Calculated properties

Task: estimate the r2SCAN meta-GGA result for tetragonal Ca₂ZnNSb (P4/mmm, No. 123).
Answer: cell volume per atom 20.0 Å³/atom

Q: What does GGA-PBEsol give for tetragonal Mg₃RhCu₂ (P4/mmm, No. 123)?
A: The cell volume per atom is 15.0 Å³/atom.